First-principles data

* clean TiN(100) surface, reaction HfCp2Cl2 → Hf(C5H5)2Cl* + Cl* (HfCp2Cl2 = dichlorobis(cyclopentadienyl)hafnium), simulation cell cross-section 1.16 nm²: r²SCAN+rVV10 net Bader charge of the reacting Ti atom at the TS 1.77 e, net Bader charge of the reacting N atom at the TS -1.75 e, net Bader charge of the reacting Hf atom at the TS 1.85 e, net Bader charge of the reacting Cl atom at the TS -0.74 e